DFT results

r2SCAN+rVV10 run on sodium- and gallium-codoped wurtzite ZnO, with 8.33% and 8.33% of cation sites occupied, respectively, stress-free, one quasi-random Zn40Na4Ga4O48 cell (remark: not checked against measurements) finished: ε⊥^S (static, E ⊥ c) = 8.76, static dielectric constant parallel to c at constant strain, ε∥^S = 9.68